DFT results

[r2SCAN] orthorhombic SrGaSb (100) surface in Pnma, 12.1 Å thick layer: average DOS within approximately ±0.2 eV of the Fermi level = 0.373 states/eV per atom
[HSE06] monoclinic BaZrSiO5 in C2/c, K-for-Ba substitution (K_Ba), 1 out of 4: calculated max. energy gap near E_F = 5.050 eV, calculated HOMO-LUMO energy gap ΔE_HL = 0.000 eV, total magnetic moment per cell = 1 μ_B, maximum atom-resolved spin moment = 0.181 μ_B
[SevenNet-0 (machine-learned potential)] Sr4CaCdAl14 in I-42m: average volume per atom = 23.8 Å3/atom
[vdW-DF2] cubic Ti4Co7Ge6 in Im-3m, Sn-for-Ge substitution (Sn_Ge), 1 out of 12: average DOS within approximately ±0.4 eV of the Fermi level = 0.825 states/eV per atom